Computed values

| crystal | case | theory | remark | result |
|---|---|---|---|---|
| o-ZrO₂ (Pca2₁, polar) with 1.56% of O sites vacant and uncompensated | Zr₃₂O₆₃ supercell, -2% biaxial strain in the (111) film plane | r²SCAN+rVV10 | - | average Z*_Born(Zr) 5.33 e; average Z*_Born(O) -2.71 e |
| HfO₂:Zr in the polar orthorhombic phase at 75% cation substitution, the dopants filling adjacent (010) cation planes in turn | fully relaxed Zr₂₄Hf₈O₆₄ supercell | r²SCAN+rVV10 | - | average Z*_Born(Zr) 5.35 e; average Z*_Born(Hf) 5.29 e; average Z*_Born(O) -2.67 e |
| monoclinic (P21/c) ZrO2 with N on 1.56% of the anion sites and F on 1.56% of the anion sites | fully relaxed Zr₃₂O₆₂NF supercell | r²SCAN+rVV10 | - | average Z*_Born(Zr) 5.28 e; average Z*_Born(O) -2.65 e; average Z*_Born(N) -3.25 e; average Z*_Born(F) -1.61 e |
| polar orthorhombic (Pca21) ZrO2 | (111) film at +2% biaxial strain | r²SCAN+rVV10 | - | average Z*_Born(Zr) 5.37 e; average Z*_Born(O) -2.69 e |
| oxygen-deficient m-ZrO₂, S.G. P21/c, 3.12% of the oxygen sublattice vacant without charge compensation | epitaxially constrained to the polar phase's 0% biaxially strained (111) plane, in its own most stable orientation, Zr₃₂O₆₂ cell | r²SCAN+rVV10 | the monoclinic phase is strongly distorted | average Z*_Born(Zr) 5.25 e; average Z*_Born(O) -2.71 e |
| P42/nmc ZrO₂ containing 6.25% uncompensated V_O per O site | fully relaxed Zr₃₂O₆₀ supercell | r²SCAN+rVV10 | - | average Z*_Born(Zr) 5.24 e; average Z*_Born(O) -2.79 e |
| P42/nmc HfO₂ with 50 cation% Zr layered plane by plane into adjacent cation planes normal to the polar phase's c-axis | fully relaxed Hf₁₆Zr₁₆O₆₄ supercell | r²SCAN+rVV10 | - | average Z*_Born(Zr) 5.39 e; average Z*_Born(Hf) 5.34 e; average Z*_Born(O) -2.68 e |
| monoclinic (P21/c) ZrO2 with S on 3.12% of the anion sites | fully relaxed Zr₃₂O₆₂S₂ supercell | r²SCAN+rVV10 | - | average Z*_Born(Zr) 5.32 e; average Z*_Born(O) -2.68 e; average Z*_Born(S) -2.02 e |
| nitrogen-doped t-ZrO₂ (P42/nmc), anion-site dopant fraction 3.12%, compensating oxygen-vacancy fraction 1.56% of O sites | epitaxially constrained to the polar phase's +2% biaxially strained (111) plane, in its own most stable orientation, Zr₃₂O₆₁N₂ cell | r²SCAN+rVV10 | the tetragonal cell is distorted, and is tetragonal only on average | average Z*_Born(Zr) 5.36 e; average Z*_Born(O) -2.70 e; average Z*_Born(N) -3.33 e |
| HfO₂, tetragonal, S.G. P42/nmc, 75% of cation sites occupied by Zr | stress-free, Zr₂₄Hf₈O₆₄ SQS supercell, one configuration | r²SCAN+rVV10 | - | average Z*_Born(Zr) 5.43 e; average Z*_Born(Hf) 5.35 e; average Z*_Born(O) -2.70 e |